Computed values

| Crystal | Space group | Method | Volume per atom [Å³/atom] |
|---|---|---|---|
| trigonal Bi<sub>3</sub>GaSi<sub>6</sub>O<sub>18</sub> | P3, No. 143 | r²SCANh | 13.7 |
| monoclinic Zn<sub>2</sub>Ta<sub>2</sub>O<sub>7</sub> | C2/m, No. 12 | r²SCAN+rVV10 | 13.3 |